Calculated properties

The recoil ejection of Al from the surface of bare α-Al2O3(0001) (kick along the outward normal to the Al atom, which has 6 Al-O bonds to the surface and lies 1.01 Å below the highest atom, 1.37 nm² cell at 0 K, one trajectory after a recoil of 25.2 eV) was studied in r2SCAN molecular dynamics, where its perpendicular kinetic energy E⊥ of Al at 89.08 fs equals 2.17 eV. The recoil ejection of Al from the surface of clean (111)-oriented aluminum surface (kick 25° from the outward normal at a random open azimuth to the Al atom, which has 9 Al-Al bonds to the surface and is outermost, 0.83 nm² cell at 0 K, one trajectory after a recoil of 5.38 eV) was studied in r2SCAN molecular dynamics, where its perpendicular kinetic energy E⊥ of Al at 10.12 fs equals 4.16 eV, its perpendicular kinetic energy E⊥ of Al at 19.36 fs equals 3.85 eV, its perpendicular kinetic energy E⊥ of Al at 29.1 fs equals 3.54 eV, its perpendicular kinetic energy E⊥ of Al at 39.37 fs equals 3.13 eV, its perpendicular kinetic energy E⊥ of Al at 50.34 fs equals 2.60 eV and its perpendicular kinetic energy E⊥ of Al at 62.27 fs equals 2.04 eV.